Task: estimate the r2SCAN+rVV10 result for RaGeAs2 (space group P21/c).
Answer: lattice thermal conductivity along the a axis at 300 K from the Boltzmann transport equation with r2SCAN 1.33 W/(m·K), b-axis lattice thermal conductivity at 300 K from the Boltzmann transport equation with r2SCAN 1.65 W/(m·K), lattice contribution to the c-axis thermal conductivity at 300 K from Boltzmann transport theory at the r2SCAN level 1.72 W/(m·K), phonon MFP at 50% of cumulative κ_L at 300 K from the Boltzmann transport equation with r2SCAN 33.7 nm, isotopically pure average lattice thermal conductivity at 300 K (r2SCAN, BTE) 1.52 W/(m·K) and four-phonon contribution to the total scattering rate of heat-carrying phonons at 300 K (BTE, r2SCAN) 6.1 %

Task: estimate the r2SCAN result for B-Nb2O5 (space group C2/c).
Answer: lattice thermal conductivity along the a axis at 300 K from the Boltzmann transport equation with r2SCAN 6.76 W/(m·K), b-axis lattice thermal conductivity at 300 K from the Boltzmann transport equation with r2SCAN 7.35 W/(m·K), lattice contribution to the c-axis thermal conductivity at 300 K from Boltzmann transport theory at the r2SCAN level 7.67 W/(m·K), phonon MFP at 50% of cumulative κ_L at 300 K from the Boltzmann transport equation with r2SCAN 31.0 nm, isotopically pure average lattice thermal conductivity at 300 K (r2SCAN, BTE) 7.06 W/(m·K) and four-phonon contribution to the total scattering rate of heat-carrying phonons at 300 K (BTE, r2SCAN) 5.0 %
When Nb2O5 (amorphous) is measured, the thermal conductivity is 1.1 W/(m K) (film, 298 K, after heating to 500 C, picosecond thermoreflectance) and the thermal conductivity is 1 W/(m K) (film, 298 K, before heating, picosecond thermoreflectance).

Q: What does r2SCAN give for trigonal MgZn2N2 (space group P-3m1)?
A: The lattice thermal conductivity along the a axis at 300 K from the Boltzmann transport equation with r2SCAN is 3.60 W/(m·K), the b-axis lattice thermal conductivity at 300 K from the Boltzmann transport equation with r2SCAN is 3.60 W/(m·K), the lattice contribution to the c-axis thermal conductivity at 300 K from Boltzmann transport theory at the r2SCAN level is 3.77 W/(m·K), the phonon MFP at 50% of cumulative κ_L at 300 K from the Boltzmann transport equation with r2SCAN is 6.1 nm, the isotopically pure average lattice thermal conductivity at 300 K (r2SCAN, BTE) is 3.68 W/(m·K) and the four-phonon contribution to the total scattering rate of heat-carrying phonons at 300 K (BTE, r2SCAN) is 23.4 %.

Task: estimate the r2SCAN+rVV10 result for rhombohedral ordered Mg0.5Hg0.5Te (space group R3m).
Answer: lattice thermal conductivity along the a axis at 300 K from the Boltzmann transport equation with r2SCAN 1.77 W/(m·K), b-axis lattice thermal conductivity at 300 K from the Boltzmann transport equation with r2SCAN 1.77 W/(m·K), lattice contribution to the c-axis thermal conductivity at 300 K from Boltzmann transport theory at the r2SCAN level 1.13 W/(m·K), phonon MFP at 50% of cumulative κ_L at 300 K from the Boltzmann transport equation with r2SCAN 16.8 nm, isotopically pure average lattice thermal conductivity at 300 K (r2SCAN, BTE) 1.57 W/(m·K) and four-phonon contribution to the total scattering rate of heat-carrying phonons at 300 K (BTE, r2SCAN) 34.0 %

Task: estimate the r2SCAN result for orthorhombic ZnThN2 (space group Pnma).
Answer: lattice thermal conductivity along the a axis at 300 K from the Boltzmann transport equation with r2SCAN 4.80 W/(m·K), b-axis lattice thermal conductivity at 300 K from the Boltzmann transport equation with r2SCAN 7.66 W/(m·K), lattice contribution to the c-axis thermal conductivity at 300 K from Boltzmann transport theory at the r2SCAN level 5.38 W/(m·K), phonon MFP at 50% of cumulative κ_L at 300 K from the Boltzmann transport equation with r2SCAN 40.3 nm, isotopically pure average lattice thermal conductivity at 300 K (r2SCAN, BTE) 6.00 W/(m·K) and four-phonon contribution to the total scattering rate of heat-carrying phonons at 300 K (BTE, r2SCAN) 5.3 %

Task: estimate the r2SCAN result for high-pressure orthorhombic FeP4.
Answer: lattice thermal conductivity along the a axis at 300 K from the Boltzmann transport equation with r2SCAN 40.28 W/(m·K), b-axis lattice thermal conductivity at 300 K from the Boltzmann transport equation with r2SCAN 34.89 W/(m·K), lattice contribution to the c-axis thermal conductivity at 300 K from Boltzmann transport theory at the r2SCAN level 31.31 W/(m·K), phonon MFP at 50% of cumulative κ_L at 300 K from the Boltzmann transport equation with r2SCAN 67.0 nm, isotopically pure average lattice thermal conductivity at 300 K (r2SCAN, BTE) 35.77 W/(m·K) and four-phonon contribution to the total scattering rate of heat-carrying phonons at 300 K (BTE, r2SCAN) 3.7 %

Q: What does r2SCAN+rVV10 give for monoclinic Ag2Al2Te3S (space group C2)?
A: The lattice thermal conductivity along the a axis at 300 K from the Boltzmann transport equation with r2SCAN is 0.98 W/(m·K), the b-axis lattice thermal conductivity at 300 K from the Boltzmann transport equation with r2SCAN is 1.01 W/(m·K), the lattice contribution to the c-axis thermal conductivity at 300 K from Boltzmann transport theory at the r2SCAN level is 0.98 W/(m·K), the phonon MFP at 50% of cumulative κ_L at 300 K from the Boltzmann transport equation with r2SCAN is 20.9 nm, the isotopically pure average lattice thermal conductivity at 300 K (r2SCAN, BTE) is 0.95 W/(m·K) and the four-phonon contribution to the total scattering rate of heat-carrying phonons at 300 K (BTE, r2SCAN) is 25.2 %.

Q: What does r2SCAN give for orthorhombic Mg2NbO2F3 (space group Pnma)?
A: The lattice thermal conductivity along the a axis at 300 K from the Boltzmann transport equation with r2SCAN is 4.06 W/(m·K), the b-axis lattice thermal conductivity at 300 K from the Boltzmann transport equation with r2SCAN is 18.82 W/(m·K), the lattice contribution to the c-axis thermal conductivity at 300 K from Boltzmann transport theory at the r2SCAN level is 9.12 W/(m·K), the phonon MFP at 50% of cumulative κ_L at 300 K from the Boltzmann transport equation with r2SCAN is 20.2 nm, the isotopically pure average lattice thermal conductivity at 300 K (r2SCAN, BTE) is 10.76 W/(m·K) and the four-phonon contribution to the total scattering rate of heat-carrying phonons at 300 K (BTE, r2SCAN) is 4.9 %.